DFT results

triclinic C₁₁H₆O₄ (P-1) was studied in r2SCAN+rVV10, where its formation energy equals -0.32 eV/atom. Within r2SCAN meta-GGA, BaLaNi2 (Amm2) is found to have a formation energy of -0.05 eV/atom.